Calculated properties

SbTe2F6 (P-1); r²SCAN+rVV10; B_0 21 GPa
Th2RhCu2 (Cmcm); DFT (PBEsol); B_0 116 GPa
BiMg2Te2 (P-3m1), (0001) surface; r²SCAN+rVV10; IP 4.1 eV
LiWO3 (P2_1/c); r²SCAN+rVV10; ΔH_f -2.3 eV per atom
Pt50SnBi (R-3); DFT (r2SCAN); B_0 259 GPa
TaNiAs (Pnma); DFT (r2SCAN); total magnetic moment per atom 0.0 μB per atom
Li2H4TeO6 (C2/m); optB88-vdW; mass density 3.61 g/cm^3; E_compound − E_competing phases 1 meV per atom
FeAlSi (I4mm); DFT (r2SCAN); mass density 5.08 g/cm^3; E_compound − E_competing phases 38 meV per atom; crystal binding energy relative to isolated atoms 4.55 eV per atom; D(E_F) 0.18 per eV per atom
HgCd3Te4 (I-42m); r²SCAN+rVV10; mass density 6.28 g/cm^3; E_compound − E_competing phases 3 meV per atom; crystal binding energy relative to isolated atoms 2.27 eV per atom
LaP2O2N3 (P2_1/c); DFT (r2SCAN); ΔH_f -1.9 eV per atom
LiTi3Cu2 (P4/nmm); r²SCAN+rVV10; weighted surface energy of the Wulff shape 1.27 J/m²; Wulff area ratio A_{hkl}/A_total for the dominant form 56 %; flatness of the crystal's equilibrium form 2.55; Wulff shape elongation 1; ECS sphericity 0.78; formation energy at a particle size of 5 nm 0.121 eV per atom
YMgAu2Sn2 (P-4m2), slab: large; RPBE (remark: −0.62 eV on another face); CO adsorption energy using the revised PBE functional of Hammer, Hansen and Nørskov -1.00 eV
Ba2B2O5 (P-1); DFT (PBEsol); shear modulus 18 GPa; Young modulus 49 GPa
MgHf3N4 (I4/mmm); DFT (r2SCAN); B_0 255 GPa
Tb5Ag2Sb(112) surface (I4/mcm); r²SCAN+rVV10; surface energy γ 1.3 J/m²
MgAl3As3Te (P3m1); hybrid DFT (HSE06); calculated lowest direct bandgap 1.61 eV; bandgap calculated with spin–orbit coupling (SOC) 0.89 eV
Cu2ZrO4(211) surface (I4_1/a); r²SCAN+U; surface energy γ 1.4 J/m²
PbSnTe3 (Pnma); r²SCAN+rVV10; atomic volume 34 Å3/atom
ReSb5O12(SO4)4 (P-1); r²SCAN+rVV10; atomic volume 12 Å3/atom
ThBe13 (Fm-3c); DFT (r2SCAN); total magnetic moment per atom 0.0 μB per atom
Na2Pb5Cl12 (C2/m); r²SCAN+rVV10; B_0 33 GPa
SnGe25Si14(110) surface (P-4); DFT (r2SCAN); surface energy γ 1.3 J/m²
Ta5Au4C3 (P-3m1); DFT (r2SCAN); ΔH_f -0.5 eV per atom
Sn7Nb4O24 (C2/m); DFT (r2SCAN); atomic volume 12 Å3/atom
BaSrAlTaO6 (F-43m); DFT (r2SCAN); mass density 7.17 g/cm^3; E_compound − E_competing phases 11 meV per atom; crystal binding energy relative to isolated atoms 6.57 eV per atom
ZrAlSi (Cmcm); DFT (r2SCAN); total magnetic moment per atom 0.0 μB per atom
Ni3O4 (Cmmm); hybrid DFT (HSE06); maximum local magnetic moment 1.69 Bohr magnetons; net magnetization 0.00 T; energy gain of the FM state over the most stable alternative spin configuration -97 meV per magnetic atom
Rb2Sc5MgIr8Ge2 (I4/mmm); r²SCAN+rVV10; shear modulus 30 GPa; Young modulus 77 GPa
CuMg31Ti7TaN32 (P1); r²SCANh; ΔH_f -1.1 eV per atom
InAl3Sb4 (Pmc2_1); hybrid DFT (HSE06); calculated lowest direct bandgap 1.28 eV
Be20PoS19 (I-4); DFT (r2SCAN); atomic volume 15 Å3/atom
ZrFe2Si2(001) surface (I4/mmm); DFT (r2SCAN); work function Φ 3.5 eV